DFT results

crystal; space group; case; functional; result
VNb₄C₅; R-3m; -; RPBE; density of states within about 0.2 eV of the Fermi level 0.423 states/eV per atom
BC8 Ge; -; -; WC; density of states within about 0.2 eV of the Fermi level 0.207 states/eV per atom
MoSeTe; P6₃mc; -0.5% (0001) biaxial strain; PBE+D3(BJ); "lowest optical phonon at the zone centre (negative if imaginary) 31.67 cm⁻¹; mean electronic relative permittivity 16.58; long-wavelength refractive index (mean over directions) 4.071"
Cd₄TeS₃; P-43m; [111] axis strained uniaxially by +1.6%; PET-MAD-S 1.6+D3(BJ) (machine-learned potential); lowest optical phonon at the zone centre (negative if imaginary) 43.74 cm⁻¹
Al₃Ga₃In₂N₈; Pm; -3% biaxial strain parallel to (001), zero out-of-plane strain; HSE06@PBE; calculated band gap 2.25 eV
SbBN₂; R3m; -; DFT (PBEsol); volume 10.5 Å³ per atom
HfN; P6₃/mmc; +3% biaxial strain parallel to (0001), zero out-of-plane strain; PET-MAD-S 1.6 (machine-learned potential); "energy relative to the unstrained cell 31.57 meV/atom; mean in-plane stress, positive in tension 14.06 GPa"
Al₂NiCo; P2₁; [100] axis strained uniaxially by -3%; DFT (PBEsol); "density of states within about 0.2 eV of the Fermi level 0.744 states/eV per atom; energy relative to the unstrained cell 7.934 meV/atom; uniaxial stress, positive in tension -7.251 GPa"
SnZnN₂; P2₁/c; -; DFT (LDA); volume 13.7 Å³ per atom
BaSrHfSnO6; I-4; -; SevenNet-l3i5 (machine-learned potential); volume 14.3 Å³ per atom
ZnFe₃Si₆; R-3m; -; DFT (PBE); net magnetic moment 0.02 μB per atom
AlGaIn₂P₄; Cm; -3% (001) biaxial strain; GW (G0W0 from PBE); calculated smallest direct gap 1.898 eV